First-principles data

With HSE06 hybrid DFT, we obtain for the MgHN(110) surface (Ama2, No. 40) (t_film = 8.8 Å) a distance between the film's outermost nuclei of 8.822 Å and a shortest distance between two atoms of 1.026 Å. With r2SCAN meta-GGA, we obtain for the Mg3Ru(100) surface (I4/mmm, No. 139) (t_film = 10.2 Å) (remark: doubtful: the cell's symmetry or starting geometry may have kept it from a lower structure) a distance between the film's outermost nuclei of 8.706 Å. With r2SCAN meta-GGA, we obtain for the YbH2O2Cl(010) surface (P21/m, No. 11) (t_film = 7.0 Å) a distance between the film's outermost nuclei of 7.760 Å and a shortest distance between two atoms of 0.963 Å. With HSE06 hybrid DFT, we obtain for the NaHS(11-20) surface (R3m, No. 160) (t_film = 6.6 Å) a distance between the film's outermost nuclei of 5.630 Å and a shortest distance between two atoms of 1.346 Å. Calculations on the RbLi2BiCl6(11-20) surface (R-3, No. 148) (t_film = 6.6 Å) with DFT (PBEsol) (remark: doubtful: the cells may differ in a second way, such as a distortion that only some of them made, so their differences needn't come from the stated change) yield a distance between the film's outermost nuclei of 6.002 Å. With DFT (PBEsol), we obtain for the wurtzite CuH(11-20) surface (t_film = 4.2 Å) a distance between the film's outermost nuclei of 3.310 Å and a shortest distance between two atoms of 1.678 Å. Calculations on the (001) surface of GdP5 (P21/m) (10.4 Å film) with DFT (PBEsol) (remark: doubtful: the cell's symmetry or starting geometry may have kept it from a lower structure) yield a distance between the film's outermost nuclei of 8.443 Å and a shortest distance between two atoms of 2.140 Å.